Calculated properties

HSE06 predicts that BaSr(O2)2 in P21/m has a calculated band gap Eg of 5.33 eV.
PBEsol gives a (001)-oriented surface of Rh2SiSb in P21/m a work function φ of 4.72 eV.
HSE06 gives LiCu2SbO4 in C2/c a calculated smallest direct band-gap energy Eg,dir of 1.95 eV and a bandgap calculated with spin–orbit coupling (SOC) of 1.91 eV.
r2SCAN gives a (100)-oriented surface of La4O4SeS2 in Amm2 a surface energy γ of 0.83 J m-2.
r2SCAN gives the (010) surface of Mo2CS2 in Cmcm a surface energy γ of 0.07 J m-2.
r2SCAN predicts that silver mercury gallium sulfide (AgHg2GaS4) in I-42m has a shear modulus of 17 GPa and a tensile modulus of 46 GPa.
r2SCAN predicts that lithium calcium niobium oxide (LiCa6Nb16O32) in P2 has an average volume per atom of 12.5 Å³/atom.
r2SCAN gives rock salt ThN in Fm-3m a shear modulus of 91 GPa and a tensile modulus of 236 GPa.
r2SCAN gives CsBa2La4Al3Ti2Ta2O22 in Cmcm a mass per unit volume of 6.48 g/cm^3, a formation energy ΔEcp relative to the most competing phases of 9 meV per atom and a cohesion energy of 6.74 eV atom⁻¹.
r2SCAN+rVV10 predicts that rubidium copper tantalum telluride (RbCu2TaTe4) in Ama2 has a shear modulus of 9 GPa and a tensile modulus of 24 GPa.
r2SCAN gives lanthanum manganese silicide (La3MnSi5) in P-62c a total magnetic moment per atom of 0.00 μB per atom.
HSEsol gives LiBeGa4SbAs4 in I-4 a calculated band gap Eg of 1.55 eV.
r2SCAN gives Mg8ZrHg7 in Pmm2 an incompressibility of 60 GPa.
r2SCAN gives titanium tantalum gold carbide (Ti6Ta3Au4C6) in R-3m a calculated band gap Eg of 0.00 eV.
HSE06 predicts that Pb3Mn2V3O12F in P63/m has a calculated band gap Eg of 4.12 eV.
r2SCAN+rVV10 predicts that a (10-11)-oriented surface of sodium selenide (Na2Se2) in P63/mmc has a surface energy γ of 0.44 J m-2.